{"formula": "hexafluoroacetylacetone (enol) adsorbed on fluorinated rutile TiO2(110), with 5.2 terminal F and 5.2 bridging F per nm²", "case": "non-dissociative adsorption, θ = 0.87 nm⁻²", "xc": "r2SCAN+rVV10", "remark": "the surface is metastable, as it has a lower form", "shortest nonbonded distance from adsorbate F to surface Ti [Å]": 3.69}